Computed values

rhombohedral MgCdZn2Te4 (R3m, rhombohedral) | GGA-PBEsol | minimum optical phonon frequency ω_min at the Γ point (imaginary modes negative): 26.36 1/cm
orthorhombic Cu2MnSiSe2Te2 (Fmm2, orthorhombic) | HSE | maximum local spin moment: 4.573 μB
hexagonal CaPt6B2 (P6/mmm, hexagonal) | r²SCAN | N(E) within ~0.2 eV of EF: 0.270 states/eV per atom
tetragonal TaNb2Au3 (P4/mmm, tetragonal) | r²SCAN | phonon contribution to the basal-plane electrical resistivity at 300 K: 12.30 micro-ohm cm | ρph(300 K) along c: 22.81 micro-ohm cm | e-ph coupling constant: 0.516 | electronic mean free path at T = 300 K: 6.184 nm
trigonal PtNiCuAl3 (P3m1, trigonal) | LDA | cell volume per atom: 12.7 Å^3/atom
Li4CuBr5 (R3m) | GGA-PBEsol | ΔEf: -1.38 eV per atom
tetragonal Cs2ZrBr5I (I4mm, tetragonal), +1.6% equibiaxial strain in (100), other strain components zero | HSE | calculated E_gap: 3.41 eV
trigonal Ta2WSnSe8 (P3m1, trigonal) | rVV10 | cell volume per atom: 23.5 Å^3/atom